Simulation summary

We ran r2SCAN on CaZrP (P4/nmm) and found that its mean Bader basin volume (Ca) is 14.6 Å³, its mean Bader basin volume (Zr) is 18.9 Å³ and its mean Bader basin volume (P) is 32.7 Å³.
When K3LuO8P2 (P2_1/m) is calculated with r2SCAN, the mean Bader basin volume (K) is 18.5 Å³, the mean Bader basin volume (Lu) is 11.9 Å³, the mean Bader basin volume (P) is 2.8 Å³ and the mean Bader basin volume (O) is 16.1 Å³.
We ran r²SCAN+U on BaCo2F8Mg (P-1) and found that its mean Bader basin volume (Ba) is 25.0 Å³, its mean Bader basin volume (Mg) is 4.7 Å³, its mean Bader basin volume (Co) is 11.2 Å³ and its mean Bader basin volume (F) is 14.6 Å³.
We ran r2SCAN on BInSc2Zr (P4/mmm) and found that its mean Bader basin volume (Sc) is 12.2 Å³, its mean Bader basin volume (Zr) is 17.5 Å³, its mean Bader basin volume (In) is 39.3 Å³ and its mean Bader basin volume (B) is 19.9 Å³.
We ran r2SCAN on GaPt2 (Pnma) and found that its mean Bader basin volume (Pt) is 17.4 Å³ and its mean Bader basin volume (Ga) is 9.9 Å³.
When Li4P2Sr (R-3m) is calculated with r2SCAN, the mean Bader basin volume (Li) is 3.7 Å³, the mean Bader basin volume (Sr) is 20.0 Å³ and the mean Bader basin volume (P) is 44.8 Å³.
When CeVO4 (I41/amd) is calculated with r²SCAN+U, the mean Bader basin volume (Ce) is 17.0 Å³, the mean Bader basin volume (V) is 7.6 Å³ and the mean Bader basin volume (O) is 16.1 Å³.
When CoFeHf2 (P4/mmm) is calculated with r2SCAN, the mean Bader basin volume (Hf) is 14.0 Å³, the mean Bader basin volume (Fe) is 17.3 Å³ and the mean Bader basin volume (Co) is 17.4 Å³.
We ran r2SCAN on BaYSn3 (Cmcm) and found that its mean Bader basin volume (Ba) is 29.6 Å³, its mean Bader basin volume (Y) is 19.2 Å³ and its mean Bader basin volume (Sn) is 38.2 Å³.
We ran r2SCAN on Sr8Pt2Au (C2/m) and found that its mean Bader basin volume (Sr) is 33.5 Å³, its mean Bader basin volume (Pt) is 59.4 Å³ and its mean Bader basin volume (Au) is 63.2 Å³.
We ran r2SCAN on CaCu2Ge2 (P4/nmm) and found that its mean Bader basin volume (Ca) is 13.6 Å³, its mean Bader basin volume (Cu) is 15.7 Å³ and its mean Bader basin volume (Ge) is 20.6 Å³.
When Ca13Ga14 (C2/m) is calculated with r2SCAN, the mean Bader basin volume (Ca) is 15.8 Å³ and the mean Bader basin volume (Ga) is 31.5 Å³.